Simulation summary

At the r2SCAN+rVV10//rev-vdW-DF2 level, the reaction CH3OH* → CH3O* + H* on Rh(111) precovered with 1.9 (MeCp) per nm² (1.57 nm² cell) (remark: the same calculation in rev-vdW-DF2 missed its lab check on clean surfaces' barriers; the slab's lower magnetic state isn't used; it binds differently on the clean surface; the clean surface's cell may differ in width) shows a transition-state energy relative to that on the clean surface, both referenced to the gas phase of -0.06 eV.
According to rev-vdW-DF2, the reaction H2O2* → OOH* + H* on Mo(110) precovered with 1.1 PhMe per nm² (1.75 nm² cell) (remark: this method missed its lab check on clean surfaces' barriers; only an estimate, as no saddle converged; a reactant or product has no intact minimum; the clean surface's cell may differ in width; the clean surface's value is doubtful) has a transition-state energy relative to that on the clean surface, both referenced to the gas phase of 0.01 eV.